Ag24FeSb7O32 [P1, No. 1] was studied in HSEsol, where its formation enthalpy equals -0.6 eV per atom. Within r²SCAN+rVV10, YAgTe2 [P-42_1m, No. 113] is found to have a formation enthalpy of -1.1 eV per atom. TbAgIn2 [Cmcm] was studied in r2SCAN, where its formation enthalpy equals -0.5 eV per atom. Pd8ZnSb2 [Immm, No. 71] was studied in r2SCAN, where its formation enthalpy equals -0.4 eV per atom. Cu24Sb8Te32Cl [Cm, No. 8] (no spin) was studied in r²SCAN+rVV10, where its formation enthalpy equals -0.1 eV per atom. Ti3IrO [Cmcm] was studied in r2SCAN, where its formation enthalpy equals -1.6 eV per atom. ordered Sn0.875Ge0.125O2 [C2, No. 5] was studied in r²SCANh, where its formation enthalpy equals -1.8 eV per atom. Within r2SCAN, Y2PdZn [Amm2, No. 38] is found to have a formation enthalpy of -0.6 eV per atom. Zr4O [Pm-3m, No. 221] was studied in r2SCAN, where its formation enthalpy equals -1.2 eV per atom. Ca2Pd5P2 [P4/mmm, No. 123] was studied in r2SCAN, where its formation enthalpy equals -0.9 eV per atom. Within r2SCAN, La3ScAl8 [R3m] is found to have a formation enthalpy of -0.5 eV per atom. BaZrN2 [P4/nmm] was studied in r2SCAN, where its formation enthalpy equals -1.5 eV per atom.